We ran r²SCAN with independent particles and HSE06's gap on LuUO4 (P4/mbm) (gap: HSE06, wavelength: 589, thickness: 500) and found that its electronic permittivity by independent particles is 4.90. We ran r²SCAN with independent particles and HSE06's gap on NaCuS (P63/mmc) (gap: HSE06, wavelength: 589, thickness: 500) and found that its electronic permittivity by independent particles is 5.71. We ran r²SCAN with independent particles and HSE06's gap on Rb2PbMgBr6 (C2/m) (gap: HSE06, wavelength: 589, thickness: 500) and found that its electronic permittivity by independent particles is 3.63. We ran r²SCAN+D4 with independent particles and HSE06's gap on Y2Cu2SeS3 (P-1) (gap: HSE06, wavelength: 589, thickness: 500) and found that its electronic permittivity by independent particles is 8.14. When CdSeO3 (Pnma) (gap: HSE06, wavelength: 589, thickness: 500) is calculated with r²SCAN with independent particles and HSE06's gap, the electronic permittivity by independent particles is 3.88. We ran r²SCAN with independent particles and HSE06's gap on PdBr4 (P2/c) (gap: HSE06, wavelength: 589, thickness: 500) and found that its electronic permittivity by independent particles is 12.62. When NaTbS2 (R-3m) (gap: HSE06, wavelength: 589, thickness: 500) is calculated with PBE with independent particles and HSE06's gap, the electronic permittivity by independent particles is 5.30. We ran r²SCAN with independent particles and HSE06's gap on K2CaSnO4 (P2/m) (gap: HSE06, wavelength: 589, thickness: 500) and found that its electronic permittivity by independent particles is 3.24. When chalcopyrite BeSiAs2 (gap: HSE06, wavelength: 589, thickness: 500) is calculated with r²SCAN+rVV10 with independent particles and HSE06's gap, the electronic permittivity by independent particles is 9.34. When CsTl4BrF4 (Cmmm) (gap: HSE06, wavelength: 589, thickness: 500) is calculated with r²SCAN+rVV10 with independent particles and HSE06's gap, the electronic permittivity by independent particles is 3.93. When CuGe4P3 (Pc) (gap: HSE06, wavelength: 589, thickness: 500) is calculated with r²SCAN with independent particles and HSE06's gap, the electronic permittivity by independent particles is 13.98. We ran r²SCAN with independent particles and HSE06's gap on K2BiTaO6 (R-3m) (gap: HSE06, wavelength: 589, thickness: 500) and found that its electronic permittivity by independent particles is 5.08. When magnesiochromite (MgCr2O4) (gap: HSE06, wavelength: 589, thickness: 500) is calculated with r²SCAN+U with independent particles and HSE06's gap, the electronic permittivity by independent particles is 3.92. We ran r²SCAN with independent particles and HSE06's gap on LiTaNi2Sb2 (I-42d) (gap: HSE06, wavelength: 589, thickness: 500) and found that its electronic permittivity by independent particles is 18.11. We ran r²SCAN with independent particles and HSE06's gap on Cs3NaPd2H4 (Cmcm) (gap: HSE06, wavelength: 589, thickness: 500) and found that its electronic permittivity by independent particles is 5.29. When RbCd(CO3)F (P-6c2) (gap: HSE06, wavelength: 589, thickness: 500) is calculated with r²SCAN with independent particles and HSE06's gap, the electronic permittivity by independent particles is 2.54. We ran r²SCAN with independent particles and HSE06's gap on LiBO2 (Pna21) (gap: HSE06, wavelength: 589, thickness: 500) and found that its electronic permittivity by independent particles is 2.69. When Ba2CdO2S (R3m) (gap: HSE06, wavelength: 589, thickness: 500) is calculated with r²SCAN with independent particles and HSE06's gap, the electronic permittivity by independent particles is 4.26. When PbF2 (P-62m) (gap: HSE06, wavelength: 589, thickness: 500) is calculated with r²SCAN+rVV10 with independent particles and HSE06's gap, the electronic permittivity by independent particles is 3.65. In the lab, PbF2 (phase not stated) shows an electronic permittivity of 3.08. When RbInSe2 (I4/mcm) (gap: HSE06, wavelength: 589, thickness: 500) is calculated with r²SCAN+rVV10 with independent particles and HSE06's gap, the electronic permittivity by independent particles is 5.37. We ran r²SCAN+rVV10 with independent particles and HSE06's gap on TeOF2 (P41) (gap: HSE06, wavelength: 589, thickness: 500) and found that its electronic permittivity by independent particles is 3.31. We ran r²SCAN+rVV10 with independent particles and HSE06's gap on Ca4BiBr5 (C2/m) (gap: HSE06, wavelength: 589, thickness: 500) and found that its electronic permittivity by independent particles is 4.30. We ran r²SCAN+rVV10 with independent particles and HSE06's gap on KCuHfSe3 (Cmcm) (gap: HSE06, wavelength: 589, thickness: 500) and found that its electronic permittivity by independent particles is 7.84. When Sn2Ge5Te2I10 (P-3m1) (gap: HSE06, wavelength: 589, thickness: 500) is calculated with r²SCAN+rVV10 with independent particles and HSE06's gap, the electronic permittivity by independent particles is 10.15. We ran r²SCAN+rVV10 with independent particles and HSE06's gap on Cs2PtP2 (Cmcm) (gap: HSE06, wavelength: 589, thickness: 500) and found that its electronic permittivity by independent particles is 7.19. When Ba2VSeS4 (P-1) (gap: HSE06, wavelength: 589, thickness: 500) is calculated with r²SCAN+rVV10 with independent particles and HSE06's gap, the electronic permittivity by independent particles is 6.24. When Na5Co2F12 (P1) (gap: own, wavelength: 589, thickness: 500) is calculated with r²SCAN+U with independent particles and r²SCAN+U's gap, the electronic permittivity by independent particles is 2.54. When HfTi2N3Br3 (Pmmn) (gap: HSE06, wavelength: 589, thickness: 500) is calculated with r²SCAN+D3 with independent particles and HSE06's gap, the electronic permittivity by independent particles is 6.45. When Cu6TaNbS8 (F-43m) (gap: HSE06, wavelength: 589, thickness: 500) is calculated with r²SCAN with independent particles and HSE06's gap, the electronic permittivity by independent particles is 6.31. When CsLu6SbS11 (Pm) (gap: HSE06, wavelength: 589, thickness: 500) is calculated with r²SCAN+rVV10 with independent particles and HSE06's gap, the electronic permittivity by independent particles is 6.22. When BaAl2Se4 (I422) (gap: HSE06, wavelength: 589, thickness: 500) is calculated with r²SCAN+rVV10 with independent particles and HSE06's gap, the electronic permittivity by independent particles is 4.94. We ran r²SCAN with independent particles and HSE06's gap on Cu6TaVS8 (F-43m) (gap: HSE06, wavelength: 589, thickness: 500) and found that its electronic permittivity by independent particles is 6.56.